First-principles data

- tetragonal Sc4AsTe3 (I4/mmm), Br_Te (site 1 of 2), site fraction 1/12: r²SCAN density of states within about 0.4 eV of the Fermi level 0.620 states/eV per atom
- NbRuCu (I4mm), Ta substituting for Nb, 1 in 9: PBEsol density of states within about 0.4 eV of the Fermi level 0.698 states/eV per atom
- trigonal ScPd2In2 (P-3m1), Pd_Sc×, 30-atom host supercell: r²SCAN density of states within about 0.4 eV of the Fermi level 0.382 states/eV per atom
- tetragonal Fe4Al3B2 (P4/mmm): BEEF-vdW density of states within about 0.4 eV of the Fermi level 0.520 states/eV per atom
- monoclinic Zr3Nb4N7 (Cm): r²SCAN density of states within about 0.4 eV of the Fermi level 0.280 states/eV per atom
- Nb2Mn3Rh (P63/mmc), Ru substituting for Rh, 1 in 6: PBEsol density of states within about 0.4 eV of the Fermi level 1.131 states/eV per atom
- orthorhombic Y3SnTe2 (Immm), I_Te, 10% I doping: r²SCAN density of states within about 0.4 eV of the Fermi level 0.368 states/eV per atom
- Zr2Zn3 (P4/mbm), neutral Zr vacancy, 30-atom cell: HISS density of states within about 0.4 eV of the Fermi level 0.448 states/eV per atom
- monoclinic In3Al5P6Sb2 (Cm), V_Al× (site 5 of 5), 48-atom host supercell: r²SCAN density of states within about 0.4 eV of the Fermi level 0.187 states/eV per atom
- Cr8Co (I4/mmm), neutral N interstitial, 27-atom cell: r²SCAN density of states within about 0.4 eV of the Fermi level 0.798 states/eV per atom, spin polarisation near the Fermi level -1.40 %, net spin moment of the cell 7.108 μB, largest spin moment on one atom 1.675 μB
- orthorhombic Ag6ZnSn2 (Immm): LDA density of states within about 0.4 eV of the Fermi level 0.332 states/eV per atom
- trigonal Mg5Pd (P31m), Pt_Pd, site fraction 1/12: HISS density of states within about 0.4 eV of the Fermi level 0.320 states/eV per atom
- trigonal TaNb4VC3 (P3m1), Ta_V×, 36-atom host supercell: HSE06 density of states within about 0.4 eV of the Fermi level 0.272 states/eV per atom
- rhombohedral MgGa5 (R32): r²SCAN density of states within about 0.4 eV of the Fermi level 0.357 states/eV per atom
- triclinic Pt5Se6Te4 (P-1): BEEF-vdW density of states within about 0.4 eV of the Fermi level 0.356 states/eV per atom
- Y2Rh3Cu (R-3m), neutral Rh vacancy, 24-atom cell: rev-vdW-DF2 density of states within about 0.4 eV of the Fermi level 0.755 states/eV per atom
- RhCo6Pt (P4/mmm), neutral Rh vacancy, 32-atom cell: PBEsol density of states within about 0.4 eV of the Fermi level 1.253 states/eV per atom, spin polarisation near the Fermi level -51.49 %, net spin moment of the cell 45.15 μB, largest spin moment on one atom 1.814 μB
- orthorhombic TaAl2 (Pnma), V_Al× (site 1 of 2), 24-atom host supercell: HISS density of states within about 0.4 eV of the Fermi level 0.262 states/eV per atom
- tetragonal RhSn2 (I4/mcm), Ag_Rh, site fraction 1/8: PBEsol density of states within about 0.4 eV of the Fermi level 0.388 states/eV per atom
- monoclinic HfPd5Cu2 (C2/m), V_Pd× (next to 4 Hf and 8 Pd), 32-atom host supercell: HSE06 density of states within about 0.4 eV of the Fermi level 0.227 states/eV per atom
- YNi3Cu2 (P6/mmm), Mn substituting for Ni, 1 in 18: PBEsol density of states within about 0.4 eV of the Fermi level 0.758 states/eV per atom, spin polarisation near the Fermi level -5.43 %, net spin moment of the cell 3.987 μB, largest spin moment on one atom 3.109 μB
- SrMg2InSn (I4mm), La substituting for Sr, 1 in 9: AM05 density of states within about 0.4 eV of the Fermi level 0.326 states/eV per atom
- tetragonal Pd4AuCu3 (P4/mmm), Zn_Cu (site 2 of 3), site fraction 1/12: optB88-vdW density of states within about 0.4 eV of the Fermi level 0.751 states/eV per atom
- Ag2Cu3NiSn2 (Pm): r²SCAN+rVV10 density of states within about 0.4 eV of the Fermi level 0.356 states/eV per atom
- C49-titanium disilicide: HISS density of states within about 0.4 eV of the Fermi level 0.202 states/eV per atom
- tetragonal ZrIr2 (I41/amd), Ta_Zr, site fraction 1/8: PBEsol density of states within about 0.4 eV of the Fermi level 0.564 states/eV per atom
- Zr4NbCN4 (R3m), neutral Zr vacancy (site 4 of 4), 30-atom cell: r²SCAN density of states within about 0.4 eV of the Fermi level 0.255 states/eV per atom
- tetragonal YFeC (P42/mmc), V_C×, 24-atom host supercell: r²SCAN (remark: doubtful) density of states within about 0.4 eV of the Fermi level 0.559 states/eV per atom, net spin moment of the cell 14.58 μB
- UFeSi (Pnma): HSE06 density of states within about 0.4 eV of the Fermi level 0.929 states/eV per atom
- orthorhombic Ru3CuAl4 (Pmmm), Ga_Al (next to 6 Al and 8 Ru), site fraction 1/16: r²SCAN density of states within about 0.4 eV of the Fermi level 0.283 states/eV per atom
- B2 TiCo, Mo_Ti, site fraction 1/16: PBEsol density of states within about 0.4 eV of the Fermi level 1.073 states/eV per atom, spin polarisation near the Fermi level 0.74 %, net spin moment of the cell 2.331 μB, largest spin moment on one atom 0.234 μB
- rhombohedral Ti2HfNb2C5 (R3m): HISS density of states within about 0.4 eV of the Fermi level 0.184 states/eV per atom